## LiCoF4 [P21/c]
WC results
remark: not the ground state
total magnetic moment per atom: 0.67 Bohr magnetons per atom

## rhombohedral InScO$_3$ [R3c], (11$\bar{2}$0) slab, 5.4 Å slab
HSE03 results
calculated direct band gap: 3.160 eV

## NbMoN2 [P-6m2], Ta substituting for Nb, 1 in 8
r2SCAN+SOC results
remark: doubtful: it includes the strain energy of another functional's geometry
ΔE$_{sub}$: 0.04 eV

## orthorhombic ordered Hf$_{0.5}$Zr$_{0.5}$As$_2$ [Pmn2$_1$]
LDA results
average volume per atom: 18.0 Å³ per atom

## tetragonal Zr$_3$GeO$_8$ [I$\bar{4}$2m], neutral Zr monovacancy (4-fold site), simulation box of 24 atoms
GGA-PBE results
remark: doubtful
highest spin moment of any atom: 0.641 μ_B

## rhombohedral NbTaNa$_2$O$_6$ [R3], neutral Na monovacancy (site 2 of 2), 40-atom supercell, elemental reference states
GGA-PBE results
E$_f$: 4.22 eV

## cubic GeCo [Pm$\bar{3}$m], (110) slab, 8.3 Å slab
GGA-PBE results
total magnetic moment per atom: 0.30 Bohr magnetons per atom

## rhombohedral Rh$_2$S$_3$ [R$\bar{3}$c], (0001) slab, 7.9 Å slab
GGA-PBEsol results
remark: doubtful: it includes the strain energy of another functional's geometry
surface energy σ: 1.22 J m-2

## Mn2AlB2 MAB phase [Cmmm], Mo substituting for Mn, 10% Mo
GGA-PBEsol results
lattice constant a: 2.891 angstrom
unit cell dimension b: 11.05 angstrom
c-axis lattice parameter: 2.848 angstrom
⟨d$_{NN}$⟩ (dopant site, 6-fold coordination): 2.220 angstrom
relative change in volume per atom: 2.956 %

## hexagonal NbTa$_2$N$_3$ [P$\bar{6}$2c], (10$\bar{1}$0) slab, 4.5 Å slab
r²SCAN results
remark: doubtful: it includes the strain energy of another functional's geometry
surface energy σ: 3.50 J m-2

## cubic Zn$_4$Li$_4$As$_3$P [P$\bar{4}$3m]
LDA results
remark: doubtful
ε(0): 16.7

## AlGa5As6 [Cm], (010) surface, 18.3 Å film
PET-OMat-S (machine-learned potential) results
surface energy σ: 0.54 J m-2